Calculated properties

crystal, symmetry, method, "relative coherence contribution to the lattice thermal conductivity at 300 K (BTE, r2SCAN) [%]", "κ_L,max/κ_L,min at 300 K (r2SCAN, BTE)", minimum over directions of the r2SCAN lattice thermal conductivity (LTC) at 300 K [W m-1 K-1], "mean ratio of phonon line width to phonon frequency at 300 K (DFT-BTE, r2SCAN) [%]", average lattice thermal conductivity at 300 K from the Boltzmann transport equation with r2SCAN [W m-1 K-1]
Mg₂TaN₃, Cmc2₁, Boltzmann equation in r2SCAN, 0.45, 1.24, 30.9, 0.58, 33.95